DFT results

## Sb2Te3, Pb substituting for Sb in a sheet, 25% Pb
optB86b-vdW results
WF: 5.23 eV

## Y₆N₅F (C2/m)
PBEsol results
average volume per atom: 14.3 Å³/atom

## VSiC₂ (P3m1)
r2SCAN+D3(BJ)+SOC results
mean density of states in a window of roughly ±0.4 eV centred on EF: 0.355 states/eV per atom

## Mn₃Se₄Te₂ (P3m1), S-for-Se substitution (site 3 of 4), 1 out of 16
HSE06 results
net spin magnetization integrated over the cell: 37.11 μB
largest single-site spin moment (m_max): 3.884 μB

## Ta₃Ti₂VC₆ (P-1), neutral H interstitial, supercell of 24 atoms
LDA results
mean density of states in a window of roughly ±0.4 eV centred on EF: 0.321 states/eV per atom

## RbK₂Bi (Fm-3m), neutral Rb-on-K antisite defect, 32-atom simulation cell, with respect to the elemental phases
r2SCAN+D3(BJ) results
E_form: 0.12 eV

## manganese hexafluorotitanate (MnTiF₆) (Fm-3m), (001) surface plane, 7.9 Å thick layer
HSE06 results
valence band maximum below the vacuum level: 8.78 eV

## Fe₂CoAuN (P4/mmm)
PBEsol+DMFT results
maximum long-time d-shell magnetic moment in the paramagnetic phase: 2.074 μB
highest instantaneous on-site magnetic moment of the d electrons: 2.494 μB

## CaY₂Te₃ (P-3m1), I-for-Te substitution (next to 3 Ca and 3 Y), 1 out of 27
mBEEF results
mean density of states in a window of roughly ±0.4 eV centred on EF: 0.383 states/eV per atom

## SrPdP (P6₃/mmc), (11-20) surface plane, 4.1 Å thick layer
r2SCAN+SOC results
remark: doubtful
mean density of states in a window of roughly ±0.2 eV centred on EF: 0.686 states/eV per atom

## V₅Mo₄ (I4/mmm), neutral N interstitial, 27-atom cell, Mo-rich growth conditions
PBEsol results
E_form: -2.23 eV

## MoVW₂Se₈ (P2)
rev-vdW-DF2 results
ΔHf: -0.50 eV atom⁻¹

## LaCo₂ (P6/mmm), (11-20) surface plane, 9.7 Å thick layer
HISS results
remark: doubtful: the cells may be in different spin or electronic states, so their differences needn't come from the stated change
magnetic moment per atom: 0.95 Bohr magnetons per atom

## CrMoCN (P-3m1), neutral N interstitial, 32-atom cell
AM05 results
mean density of states in a window of roughly ±0.4 eV centred on EF: 0.379 states/eV per atom

## Mg2RhSi (P63/mmc), (10-10) surface, 10.8 Å film
rev-vdW-DF2 results
remark: doubtful
mean density of states in a window of roughly ±0.2 eV centred on EF: 0.406 states/eV per atom

## germanium disulfide (GeS₂) (P4₂/nmc), In-for-Ge substitution, 1 out of 18
B3LYP results
largest single-site spin moment (m_max): 0.070 μB